First-principles data

| Compound | Case | Theory | Remark | Result |
|---|---|---|---|---|
| clean (100) surface of TiN | reaction C4H4N* + H2 → pyrrole + H* at a full inhibitor layer of pyrrole (bound by pyrrole → C4H4N* + ½ H2; 3.9 per nm²), 1.78 nm² cell, gas at 10 Pa | transition-state theory on optB88-vdW//r²SCAN+rVV10 | r2SCAN+rVV10 missed its lab check on layers' densities and losses; a lower path may exist; includes a rearrangement of the surface | Arrhenius Ea of the reaction from the adsorbed state at 250 °C 0.90 eV; log k (base 10, k in s⁻¹) for the surface reaction from the adsorbed state at 250 °C 3.8 |
| bare Cu(111) surface | reaction CoCp(CO)2 → Co(C5H5)(CO)* + CO* (CoCp(CO)2 = dicarbonyl(cyclopentadienyl)cobalt) at a full inhibitor layer of acetylacetone (enol) (bound by Hacac → C5H7O2* + ½ H2; 2.7 per nm²), 1.48 nm² cell | optB88-vdW//r²SCAN+rVV10 | not checked against measurements; the inhibitors move aside, over an unknown barrier | E(adsorbed products) − E(separated reactants) -0.48 eV |
| methylated amorphous SiO2 (a model of SiOCH), with 2.8 Si-CH3 and 1.4 OH per nm², carrying the product of Mo(CO)6 → Mo(CO)5* + CO | H2 adsorbed, 1.45 nm² cell, gas at 10 Pa | transition-state theory on rev-vdW-DF2//r²SCAN+rVV10 | not checked against measurements; one patch of a glass that a learned potential made; the slab may have a lower form | log10(equilibrium coverage) of the molecularly adsorbed species at 250 °C, as a fraction of sites and with reactions neglected -7.2 |
| amino-functionalized HfO2(001) (monoclinic phase, μ-NH2 coverage 3.8/nm², μ-OH coverage 3.8/nm²) | reaction C4H9S* + H* → BuSH at a full inhibitor layer of butanethiol (bound by BuSH + NH2* → C4H9S* + NH3; 3.8 per nm²), 1.06 nm² cell | transition-state theory on r²SCAN+rVV10 | this method missed its lab check on layers' densities and losses; a lower path may exist; the slab has a lower form | kB T² d ln k_fwd/dT at 250 °C 0.99 eV; log10 of the forward pre-exponential factor (in s⁻¹) at 250 °C 13.7; log10 of the forward rate coefficient in s⁻¹ at 250 °C 4.2; log10(k_−1/s⁻¹) for the reverse step at 250 °C 8.3 |
| bare Mo(110) surface | reaction [C4H11O3Si]H* + MoO2Cl2 → [C4H11O3Si]MoO2Cl* + HCl at a full inhibitor layer of butyltrihydroxysilane (bound by Si(nBu)(OH)3 → SiC4H11O3* + ½ H2; 5.2 per nm²), 1.54 nm² cell, gas at 10 Pa | transition-state theory on rev-vdW-DF2//r²SCAN+rVV10 | not checked against measurements; from a constrained structure, not a true saddle; the adsorbed precursor is ionized, so this holds only at about one per cell; the reference layer relaxed to a lower form; the top may be a constrained point on the way into the layer; with estimated vibrations | log10 of the net rate per site in s⁻¹ at 250 °C, ignoring competing reactions -9.5; log10 of the net rate per site in s⁻¹ at 400 °C, ignoring competing reactions -7.6; log10 of the net rate per site in s⁻¹ at 550 °C, ignoring competing reactions -6.3 |
| bare W(110) | H2 adsorbed on a full inhibitor layer of C6H6 (bound by C6H6 → C6H5* + ½ H2; 2.7 per nm²), 1.48 nm² cell | transition-state theory on optB88-vdW//r²SCAN+rVV10 | r2SCAN+rVV10 missed its lab check on layers' densities and losses | log10 of the rate constant for non-dissociative desorption in s⁻¹ at 150 °C 12.9; log10 of the rate constant for non-dissociative desorption in s⁻¹ at 250 °C 13.0; log10 of the rate constant for non-dissociative desorption in s⁻¹ at 350 °C 13.0; log10 of the rate constant for non-dissociative desorption in s⁻¹ at 450 °C 12.9 |
| bare Ru(0001) surface | reaction Co(CO)3(NO) → Co(CO)2(NO)* + CO* at a full inhibitor layer of (dimethylamino)trimethylsilane (bound by SiMe3(NMe2) → SiC5H14N* + ½ H2; 1.9 per nm²), less one molecule per cell,, 1.57 nm² cell | rev-vdW-DF2//r²SCAN+rVV10 | not checked against measurements | E(adsorbed products) − E(separated reactants) -3.76 eV |